Simulation summary

a-Si4O5N2, one H2O molecule, at one cell's lowest site, centred 2.66 Å from the nearest atom of the undisturbed glass, closest contact H to O 2.11 Å / r²SCAN on r²SCAN+rVV10 geometries (remark: not checked against measurements; a learned potential made the glass; for the intact gas, which may also react with the glass) / solution energy (relative to the free gas, negative if bound): -0.48 eV
the reaction CH2NH2* → CHNH2* + H* on Co/Si-terminated CoSi2(110) / harmonic transition-state theory on optB88-vdW//rev-vdW-DF2 (remark: the same calculation in rev-vdW-DF2 missed its lab check on barriers) / log10 k_fwd (s⁻¹) at 200 °C: 1.3 / log10 k_fwd (s⁻¹) at 300 °C: 3.4 / log10 k_fwd (s⁻¹) at 400 °C: 4.8 / 300 °C reverse rate constant per site at unit coverages, log10(k/s⁻¹): 6.0
hexagonal SiC [No. 186], interstitial H at the (3,1) single Shockley stacking fault on the (0001) plane, 4H polytype, Zhdanov numbers counted towards the Si face, charge +1 / r²SCAN (VASP) (remark: a relaxation didn't converge) / QTAIM charge q(H) on the minimum-energy site in or adjoining the fault: 0.0 e / d_min(H–C) at the lowest-energy site in or beside the fault: 1.114 angstrom / QTAIM charge of H at a site remote from the fault: 0.0 e / smallest hydrogen–carbon separation well away from the fault: 1.114 angstrom
α-Al2O3 [No. 167], (O_i + O_i) complex, charge -1, spin 1/2, about C1 symmetry, nucleus: O with 1 O at 1.40 Å and 3 Al at 1.81 to 2.24 Å, part of the defect, 2.28 Å from the atom with the most spin / DFT-HSE06 (remark: this charge is never the stable one) / p-projected spin magnetization within the atom's PAW sphere: 0.005 electrons
wurtzite GaN, (N_i + N_i) complex, charge 0, atom: Ga with 5 N at 1.98 to 2.04 Å, 2.0 Å from the defect / PBEsol ΔSCF on r²SCAN geometries (remark: such values missed their lab check, which had only other elements) / change in gallium 2p binding energy from its perfect-crystal value: -0.29 eV
B3-type GaN with Lu at 25% cation-site occupancy, stress-free, one quasi-random Ga36Lu12N48 cell / DFT-r2SCAN (remark: the same calculation in HSE06 missed its lab check) / calculated E_gap (counting any defect levels): 2.35 eV
Si(100)-(2×1), with one H on each dimer atom, etch step H2O2(g) → H2O (near the surface, with no covalent bond to it) + O (on the site's own Si and its neighbour Si), with the surface's Si-Si (the named bond) parted (the first reaction of H2O2 near the Si-Si dimer bond of (*O)(*Si)(*SiH)SiH; O inserted in one of its back bonds), 1.18 nm² cell / RPBE//r²SCAN+rVV10 (remark: not checked against measurements) / adsorption energy before reaction (negative if bound): 0.08 eV / reaction energy relative to the separated reactants: -4.88 eV
gas-phase DEA reaction TiF2(NH3) + e⁻ → TiF(NH3) + F⁻ / CCSD(T)//ωB97X-D3(BJ) (remark: not checked against measurements; a ground state's spin is unsure) / reaction threshold energy from thermochemistry at 0 K: 3.54 eV
gas-phase formation of Rh(CH2CHCH2)2Cl and BCl2CH2CHCH2 from Rh(CH2CHCH2)3 and BCl3 via ligand exchange / transition-state theory with Eckart tunneling on PBE0-D3(BJ)//ωB97X-D3(BJ) (remark: not checked against measurements; overstated, as the saddle lies below the reactants) / log10 k_HPL at 100 °C (k in cm³/molecule/s): -14.1 / log10 k_HPL at 200 °C (k in cm³/molecule/s): -14.5 / log10 k_HPL at 300 °C (k in cm³/molecule/s): -14.7 / log10 k_HPL at 400 °C (k in cm³/molecule/s): -14.8
Al(N(CH3)2)3Br* decomposition to Al(N(CH3)2)3* + Br* on the Al termination of Al3Ti(110) / harmonic transition-state theory on RPBE//rev-vdW-DF2 / log10 k_fwd (s⁻¹) at 200 °C: 8.5 / log10 k_fwd (s⁻¹) at 300 °C: 9.4 / log10 k_fwd (s⁻¹) at 400 °C: 10.0 / 300 °C reverse rate constant per site at unit coverages, log10(k/s⁻¹): 3.4
amorphous SiO2 with 4.1 OH per nm², reaction [CHO2]* + HfCp(NMe2)3 → NMe2* + [CHO2]Hf(C5H5)(NMe2)2 (HfCp(NMe2)3 = (cyclopentadienyl)tris(dimethylamido)hafnium) at a full inhibitor layer of HCOOH (bound by HCOOH + OH* → CHO2* + H2O; 4.1 per nm²), 1.45 nm² cell / rev-vdW-DF2//r²SCAN+rVV10 (remark: not checked against measurements; one patch of a glass that a learned potential made; the slab has a lower form) / ΔETS (vs. separated reactants): 1.04 eV / barrier height measured from the adsorbed state: 1.62 eV / reaction energy before product desorption, relative to the separated reactants: 0.01 eV / ΔE_rxn (separated reactants → separated products): -0.67 eV
single Mo adatom on the W(110) surface alloy with 25 at.% Al in the outermost layer / transition-state theory on RPBE with r²SCAN+rVV10's prefactor (remark: not checked against measurements; the added element's arrangement is assumed) / jump rate per path along the easiest diffusion direction at 25 °C: 1.7e-13 s⁻¹ / jump rate per path along the easiest diffusion direction at 100 °C: 2.2e-08 s⁻¹ / jump rate per path along the easiest diffusion direction at 250 °C: 0.014 s⁻¹ / jump rate per path along the easiest diffusion direction at 400 °C: 23 s⁻¹
Si2Cl6 on fluorinated m-HfO2(-111), surface F density 18.3 × 10¹⁴ cm⁻², coverage 0.76 per nm², intact / r²SCAN+rVV10 (remark: the surface is metastable, as it has a lower form) / net QTAIM charge of the adsorbate: 0.04 e / adsorption-induced vacuum level shift: -0.01 eV
bare Ru(0001) facet, reaction GeH4 → GeH3* + H* (dissociative adsorption), 1.01 nm² cell / rev-vdW-DF2//r²SCAN+rVV10 (remark: not checked against measurements; other bonds change too) / reaction energy from separated reactants to product: -3.70 eV
gas-phase dissociative electron attachment e⁻ + NMe3 → NMe2⁻ + CH3, parent molecule: trimethylamine / PBE0-D3(BJ)//ωB97X-D3(BJ) (remark: not checked against measurements) / reaction threshold energy from thermochemistry at 0 K: 2.76 eV
ferroelectric NbLiO3, Mg_Li / DFT-HSE06 / nearest-neighbour distance dNN of Mg (neighbour: O), charge +1: 2.05 angstrom / Δr(Mg) from the lattice site, q = +1: 0.05 angstrom / nearest-neighbour distance dNN of Mg (neighbour: O), charge 0: 2.04 angstrom / Δr(Mg) from the lattice site, q = 0: 0.07 angstrom
additional O atom in a-Ta4N5, in one cell, at the most stable site, with nearby atoms Ta 1.96, Ta 2.12, Ta 2.14 Å away / DFT-r2SCAN (remark: a most stable site has a host atom moved to another place, and a lower one may have been missed; a learned potential made the glass) / O Bader charge: -1.26 e / approximate partial volume of O: 2.7 Å³ / maximum atomic displacement in the host (occurring for N): 1.60 angstrom
fluorinated β-Ga2O3(010), with 11.6 F per nm², reaction Ga* + 3 F* + TMEDA(g) → Ga vacancy + GaF3(TMEDA)(g) (TMEDA = tetramethylethylenediamine) at a top Ga atom (originally bonded to 3 F and 2 O), 1.37 nm² cell / ωB97M-V//r²SCAN+rVV10 (remark: not checked against measurements; the surface is metastable, as it has a lower form) / ΔE_overall per atom removed: 2.64 eV
Sn substituting for Si in free-standing monolayer MoSi2N4 / rev-vdW-DF2 / stable charge state at midgap Fermi level: -1 e
cubic Sc4C3 [No. 220] / RPBE//rev-vdW-DF2 (remark: not checked against measurements) / ΔGf(200 °C), harmonic approximation: -0.482 eV per atom / ΔGf(300 °C), harmonic approximation: -0.481 eV per atom / ΔGf(400 °C), harmonic approximation: -0.479 eV per atom
anatase TiO2 [No. 141], Al_Ti, charge +1, spin 1, about Cs symmetry, nucleus: Ti with 6 O at 1.85 to 2.28 Å, 2.06 Å from the atom with the most spin / r²SCAN on HSE06 geometries (remark: a lower, rearranged state exists; in a test radical the isotropic part was over 25% off the all-electron value) / isotropic part of the ⁴⁷Ti hyperfine tensor: 4.24 MHz / titanium-47 axial hyperfine parameter b, defined by A∥ = a + 2b: -0.07 MHz
Ir4 cluster adsorbed on the bare TiN(111) surface with Ti termination, lowest flat-lying form / DFT-PBEsol (remark: includes a change of the slab's own moment; the slab's magnetism may be an artefact) / shortest Ir-Ir internuclear distance in the cluster: 2.84 angstrom / closest contact with a surface Ti atom: 2.36 angstrom / cluster net charge from Bader analysis: -4.17 e / sum of the Hirshfeld spin moments of the cluster atoms: 0.0 μB / cluster–substrate binding energy excluding the relaxation of the detached cluster (positive = bound): 27.09 eV
CH2CH* → C2H2* + H* on Si-terminated TiSi(210) (b < c < a) / optB88-vdW//rev-vdW-DF2 (remark: the same calculation in rev-vdW-DF2 missed its lab check) / activation barrier relative to the adsorbed reactant: 0.84 eV
free-standing wurtzite (P6_3mc) AlN(10-10) slab with 5 cation layers, bare / LDA on r²SCAN+rVV10 geometries (remark: not checked against measurements) / γ_surf (mean of both faces): 2.48 J m-2 / energy difference ΔE relative to the bulk P63mc wurtzite polymorph: 477.2 meV per cation / vacuum-level difference ΔE_vac between the two sides (absolute value): 0.00 eV
the gas-phase reaction Al(CH3CH(CH2)CH3)2(N(CH3)2) → Al(CH3CH(CH2)CH3)(CH3CHCH2)(N(CH3)2) + CH3 / optB88-vdW//PBE0-D3(BJ) (remark: not checked against measurements) / reaction enthalpy at 298 K: 310.1 kJ/mol
β-Si3N4(0001) with 6.0 NH2 and 6.0 NH per nm², surface N atom (bonded to 2 Si, and to Hf of the adsorbate; 1.5 Å below the adsorbate-free surface's top heavy atom) beside the adsorbed product of the step Hf-N-H* + AlCl3 → Hf-N-AlCl2* + HCl (earlier: HfCl4 binds at N-H and loses Cl as HCl, then NH3 replaces the grafted group's Cl with NH2, releasing HCl (three times)), coverage 0.67 per nm² / r²SCAN on r²SCAN+rVV10 geometries (remark: the product may have lower forms) / Bader charge on N in the ground state: -2.17 e / final-state Bader charge of N, including the core-hole charge: -1.64 e
gaseous MoBr(CO)3, name: bromotricarbonylmolybdenum / binary-encounter-Bethe (BEB) theory on Hartree-Fock orbitals with an ωB97M-V threshold (remark: not checked against measurements; Hartree-Fock's electronic state may differ from DFT's) / Maxwellian-averaged ionization rate coefficient at an electron temperature of 2 eV: 4.6e-16 m³/s / Maxwellian-averaged ionization rate coefficient at an electron temperature of 3 eV: 3.4e-15 m³/s / Maxwellian-averaged ionization rate coefficient at an electron temperature of 5 eV: 2.1e-14 m³/s / Maxwellian-averaged ionization rate coefficient at an electron temperature of 10 eV: 1.1e-13 m³/s
single Ni_Si defect 3.2 Å beneath the Si-terminated Mo3Si(110) surface / rev-vdW-DF2 / Ni height above the topmost atoms of the clean surface: -3.23 angstrom / distance of Ni from the ideal lattice position: 0.01 angstrom / closest nickel–molybdenum contact distance: 2.63 angstrom / Ni Bader charge: -0.49 e / max. host atom displacement: 0.06 angstrom
gas-phase dissociative electron attachment e⁻ + GaHEt2 → GaHEt⁻ + C2H5 / B2GP-PLYP-D3(BJ)//ωB97X-D3(BJ) (remark: not checked against measurements) / reaction threshold energy from thermochemistry at 0 K: 1.95 eV
amorphous Ga-Zn oxide (Ga:Zn = 1:2), metal with a share of the trapped electrons at an O vacancy (charge 0) / HSE06 ΔSCF on r²SCAN geometries (remark: not checked against measurements; a learned potential made the glass) / avg. ΔBE(Zn 2p) (4 Zn sites, vs. mean Zn BE of the defect-free film): -0.09 eV / minimum Zn 2p core-level shift (CLS) across 4 Zn sites, referenced to the mean Zn binding energy in the defect-free film: -0.42 eV / shift in Zn 2p core-electron binding energy (ΔCEBE) from the Zn average of the film without defects, maximum of 4 zinc sites: 0.36 eV / Zn 2p ΔBE spread (1σ over the 4 selected sites that are Zn): 0.34 eV
model structure 2 for Si3N4 capped with SiO2, Si atom (bonded to 4 O at 1.61 to 1.64 Å; 0.3 Å into the amorphous Si3N4 from the interface) in a stack / HSE06 ΔSCF (remark: atoms' shifts narrowly missed their lab check; one small model of the interface; the frozen core made Si's shifts 12% too large in test molecules) / Si 2p binding energy shift relative to the average inside the amorphous Si3N4: 1.64 eV
amorphous ternary oxide containing indium and gallium in a mole ratio of 3 to 1, O atom (bonded to 2 In and 2 Ga; 2.79 Å from the defect) at an O vacancy holding one H (charge -1; as H on metal; the missing O was bonded to 3 In and 1 Ga; nearest metals Ga at 1.3 Å, In at 1.7 Å, In at 2.6 Å, In at 2.6 Å and In at 3.7 Å) / HSE06 on r²SCAN geometries (remark: such values missed their lab check; a learned potential made the glass; metals trap two of the electrons, and in HSE06 such forms are almost never as stable as charge +1) / nuclear quadrupole coupling constant C_Q of ¹⁷O: -2.22 MHz